{"formula": "a-SiO2 (4.1 OH/nm²)", "case": "band of the C-C stretch of CH bonded to two C and Hf (one mode per cell) at the reacting site before the step O-H* + (O)2Hf(C5H5)(NMe2)* → (O)3Hf(C5H5)* + HNMe2 (earlier: HfCp(NMe2)3 binds at O-H and loses NMe2 as HNMe2, then the grafted group loses NMe2 as HNMe2 to another O-H), 1.5 nm² supercell", "xc": "r2SCAN+rVV10", "remark": "such values missed their lab check in r2SCAN+rVV10; one small patch, and a learned potential made the glass", "harmonic wavenumber [cm-1]": 1148, "harmonic wavenumber with D in place of H [cm-1]": 1088}
{"formula": "HfZrO4 (HZO)", "sg": "Pc", "case": "N_O–F_O, polar orthorhombic phase, Hf and Zr in alternate (001) planes, charge -1, spin 1/2, on the O site with 1 Hf and 2 Zr at a mean 2.11 Å and the O site with 2 Hf and 2 Zr at a mean 2.19 Å, about C1 symmetry, nucleus: Hf with 7 O at 2.05 to 2.26 Å, 3.24 Å from the atom with the most spin", "xc": "HSE06 hybrid DFT", "remark": "hardly checked against measurements for such a metal; the isotropic part lacks core polarization", "principal ¹⁷⁷Hf hyperfine value (smallest in size) [MHz]": -2.61, "principal ¹⁷⁷Hf hyperfine value (middle in size) [MHz]": -9.78, "principal ¹⁷⁷Hf hyperfine value (largest in size) [MHz]": -11.8}
{"formula": "Si52N56H16 model of Si-rich a-SiN:H with 13% hydrogen content", "case": "reaction Si-H + NH3 → Si-NH2 + H2 of one molecule with one Si-H bond, at one 1.48 Å bond picked as typical, with the attacked Si bonded to H at 1.48, N at 1.75, N at 1.76 and Si at 2.25 Å, and the leaving H to 1 Si", "xc": "r2SCAN+rVV10", "remark": "this method missed its lab check on reaction energies; the glass is a bond-switching model", "reaction energy (from the free gas and the empty glass, with the by-product removed to the gas, negative if favourable) [eV]": -0.25}
{"formula": "amorphous HfO2 with 6.7 OH per nm²", "case": "surface O atom (bonded to Hf, and to Si of the adsorbate; 0.2 Å above the adsorbate-free surface's top heavy atom) beside reacted SiBr4 (split into Br3Si (on O) and Br (on Hf)), coverage 0.84 per nm²", "xc": "HSE06 ΔSCF on r2SCAN+rVV10 geometries", "remark": "its lab check passed, but had no case like this; one small patch, and a learned potential made the glass; other products may be lower", "core-level O 1s binding energy (from the vacuum level of the adsorbate-free surface, calibrated to one measured line) [eV]": 535.21, "core-level O 1s binding-energy shift (relative to the substrate's own line) [eV]": 0.86}
{"formula": "Ga7AlAs8", "sg": "F-43m", "case": "point defect Pd_Al, ordered compound, μ_i set to the pure elements", "xc": "HSE06 hybrid DFT", "remark": "a hybrid suits this metal reservoir poorly; not checked against measurements", "formation energy with Fermi level in mid gap [eV]": 2.24, "most stable charge with Fermi level in mid gap [e]": -1, "formation energy with Fermi level at valence band top (charge +1) [eV]": 2.19, "formation energy with Fermi level at valence band top (charge 0) [eV]": 2.37, "formation energy with Fermi level at valence band top (charge -1) [eV]": 2.98}
{"formula": "loss of one Cl atom from adsorbed SiCl3CH3 to the Si/Ti-terminated Ti5Si3(0001) surface, leaving SiCl2CH3* and Cl*", "xc": "rev-vdW-DF2", "remark": "not checked against measurements; the program warned about an electronic state", "reaction energy (each species adsorbed separately) [eV]": -3.42}
{"formula": "α-AlF3(01-12), six-coordinated site", "case": "reaction AlH* + F* + SiH4(g) → AlH2* + SiH3F(g) at a top Al atom (originally bonded to 6 F), surface unit cell of 1.92 nm²", "xc": "r2SCAN+rVV10", "remark": "not checked against measurements", "reaction energy of the ligand's uptake [eV]": 1.20}
{"formula": "GaAs (gallium arsenide)", "case": "O_As–Mg_Ga, charge -2, atom: As with 3 Ga at 2.42 to 2.44 Å and 1 Mg at 2.69 Å, 2.7 Å from the defect", "xc": "PBEsol ΔSCF on r2SCAN geometries", "remark": "such values missed their lab check; one k-point can split like atoms by about 0.3 eV", "core-level As 3d binding-energy shift (relative to the perfect crystal) [eV]": -0.81}
{"formula": "the gas-phase protolysis TiI4 + PH3 → Ti(PH2)I3 + HI", "xc": "transition-state theory with Eckart tunneling on ωB97M-V//ωB97X-D3(BJ)", "remark": "this method missed its lab check on rates", "log10 of the rate constant in cm³ molecule⁻¹ s⁻¹ (100 °C, high-pressure limit)": -33.6, "log10 of the rate constant in cm³ molecule⁻¹ s⁻¹ (200 °C, high-pressure limit)": -29.2, "log10 of the rate constant in cm³ molecule⁻¹ s⁻¹ (300 °C, high-pressure limit)": -26.2, "log10 of the rate constant in cm³ molecule⁻¹ s⁻¹ (400 °C, high-pressure limit)": -24.1}
{"formula": "amorphous ternary oxide containing indium and zinc in a mole ratio of 2 to 1", "case": "O atom (bonded to 2 In and 2 Zn; 3.94 Å from the defect) at interstitial H (charge +1; as a hydroxyl; nearest metals In at 2.5 Å, In at 2.6 Å, Zn at 2.7 Å, In at 2.8 Å and Zn at 2.9 Å)", "xc": "r2SCAN meta-GGA", "remark": "not checked against measurements; a learned potential made the glass; without the cell's charged background, about 0.2 eV higher per unit of positive charge; with the core hole its sign may differ", "initial-state O 1s binding-energy shift (relative to its element's mean in the defect-free film) [eV]": 0.35, "initial-state O 1s binding-energy shift (relative to the same atom without the defect) [eV]": 0.05}
{"formula": "TiO2 (titanium dioxide)", "sg": "P42/mnm", "case": "rutile-type lattice, shear plane (110), shear direction [001], with relaxation of all other stresses", "xc": "r2SCAN meta-GGA", "remark": "past the first instability in r2SCAN", "shortest Ti-O distance (among the unstrained crystal's neighbours, at the highest stress) [Å]": 1.86, "longest Ti-O distance (among the unstrained crystal's neighbours, at the highest stress) [Å]": 2.15}
{"formula": "bare Ge(100), with buckled dimers (p(2×2))", "case": "surface Ge atom (bonded to 3 Ge, and to Cl of the adsorbate; 0.6 Å below the adsorbate-free surface's top heavy atom) beside intact adsorbed TiCl4, coverage 0.78 per nm²", "xc": "r2SCAN+rVV10", "shortest bond length Ge-Ge [Å]": 2.47, "longest bond length Ge-Ge [Å]": 2.59, "bond length Ge-Cl (to the adsorbate) [Å]": 2.44}